{"compound": "ordered Ta0.5Nb0.5N", "space_group": "Imm2", "system": "ε_biax = +2.4% in the (001) plane, all other strains zero", "method": "GGA-PBE", "energy relative to the unstrained structure [meV per atom]": 30.70, "average in-plane stress (σxx + σyy)/2 (tensile > 0) [GPa]": 17.86}
{"compound": "laffittite (AgHgAsS3)", "system": "ε_biax = +1.6% in the (010) plane, all other strains zero", "method": "r²SCAN", "energy relative to the unstrained structure [meV per atom]": 2.581, "average in-plane stress (σxx + σyy)/2 (tensile > 0) [GPa]": 1.182}
{"compound": "Mn2FeNi", "space_group": "P4/mmm", "system": "ε_biax = -2.25% in the (100) plane, all other strains zero", "method": "GGA-PBEsol", "remark": "doubtful", "energy relative to the unstrained structure [meV per atom]": 14.99}
{"compound": "Ti2Mo2CN3", "space_group": "Imm2", "system": "[001], [100] shear strain component = +4.5%", "method": "MACE-MPA-0 (machine-learned potential)", "energy relative to the unstrained structure [meV per atom]": 8.643, "shear stress σs [GPa]": 6.178}
{"compound": "TiPtSi", "space_group": "Pnma", "system": "+3% biaxial strain in the (001) plane, other dimensions held", "method": "MACE-MPA-0 (machine-learned potential)", "energy relative to the unstrained structure [meV per atom]": 30.81, "average in-plane stress (σxx + σyy)/2 (tensile > 0) [GPa]": 10.01}
{"compound": "Sn3SeTe2", "space_group": "I4/mmm", "system": "+3.6% shear strain between [001] and [100]", "method": "GGA-PBEsol", "energy relative to the unstrained structure [meV per atom]": 1.878, "shear stress σs [GPa]": 0.514}
{"compound": "ScGaAlN3", "space_group": "P3m1", "system": "[1-100], [11-20] shear strain component = +5.4%", "method": "PET-OMAD-S (machine-learned potential)", "energy relative to the unstrained structure [meV per atom]": 14.34, "shear stress σs [GPa]": 8.869}
{"compound": "ordered Hg0.5Cd0.5S0.5Te0.5", "space_group": "P3m1", "system": "+1.5% strain applied along the [11-20] axis", "method": "GGA-PBEsol", "energy relative to the unstrained structure [meV per atom]": 0.705, "uniaxial stress (tension positive) [GPa]": 0.587}
{"compound": "CaCu2O2", "space_group": "I41/amd", "system": "uniaxially strained by +1.6% along [110], zero transverse strain", "method": "MACE-MPA-0 (machine-learned potential)", "energy relative to the unstrained structure [meV per atom]": 1.007, "uniaxial stress (tension positive) [GPa]": 1.465}
{"compound": "ordered In0.5Ga0.5N", "space_group": "P-4m2", "system": "+1.5% strain applied along the [001] axis", "method": "GFN1-xTB (tight binding)", "energy relative to the unstrained structure [meV per atom]": 0.707, "uniaxial stress (tension positive) [GPa]": 1.039}
{"compound": "plumbous oxide", "system": "2D slab, ε_biax = +2% in plane", "method": "LDA", "energy relative to the unstrained structure [meV per atom]": 5.591, "mean normal membrane stress (tension positive) [N/m]": 1.107}
{"compound": "dialuminum triselenide", "space_group": "P-3m1", "system": "+0.8% strain applied along the [1-100] axis", "method": "PBE+D3(BJ)", "energy relative to the unstrained structure [meV per atom]": 0.488, "uniaxial stress (tension positive) [GPa]": 0.960}